* ordered Mg0.25Cd0.5Zn0.25Se [I-4]: r²SCANh ΔHf -1.00 eV/atom
* Na2 Se4 Si1 Zn1 [I-4]: r2SCAN theoretical VBM–CBM gap 2.86 eV
* K2PbO3 [P63/mcm]: r2SCAN magnetic moment per atom 0.00 Bohr magnetons per atom
* Al1 Mn4 V3 [Pmmm], neutral Mn vacancy (Vac_{Mn}), Mn-rich: r2SCAN formation energy E_f 1.92 eV
* Ca3 O13 V4 [C2/c]: r2SCAN crystal elongation from the Wulff construction 1.28, flatness of the minimum-surface-energy crystal shape 1.17, dominant facet family's share of the equilibrium crystal shape (ECS) area 64 %, Wulff-averaged surface energy 0.40 J/m2, E_form (5 nm NP) -2.841 eV/atom
* Te2 Zn1 Zr6 [P-62m]: r2SCAN magnetic moment per atom 0.00 Bohr magnetons per atom
* Ni4B3 [Pnma], (302) surface, no spin: r2SCAN surface energy 2.46 J/m2
* ordered AgCuAl2Te3.75S0.25 [P1], (2-10) face: r2SCAN surface energy 0.35 J/m2
* Ca11 In9 Pt4 [Cmmm]: r2SCAN bulk modulus K 45 GPa
* Ba3 Hf1 O6 Sr1 [R-3c]: HSEsol magnetic moment per atom 0.00 Bohr magnetons per atom
* In5 Pt1 Y1 [P4/mmm]: r2SCAN bulk modulus K 76 GPa
* Ge1 Pd1 Zr1 [Pnma]: r2SCAN volume 17.1 Å³ per atom